{"formula": "ordered Ga₀.₅Al₀.₅P", "sg": "P4̄m2, no. 115", "case": "aluminum vacancy (V_{Al}) diffusion, ion charge: 3, path: the easiest that leads in all three directions", "xc": "r2SCAN on a learned potential's paths", "energy barrier to migration in three dimensions using only the diffusing ion's own sites [eV]": 3.32}
{"formula": "ordered Mg₀.₅Cd₀.₅Te", "sg": "Pmc2₁, no. 26", "case": "magnesium vacancy (V_{Mg}) diffusion, ion charge: 2, path: the easiest that leads in all three directions", "xc": "r2SCAN+rVV10 on a learned potential's paths", "energy barrier to migration in three dimensions using only the diffusing ion's own sites [eV]": 1.98}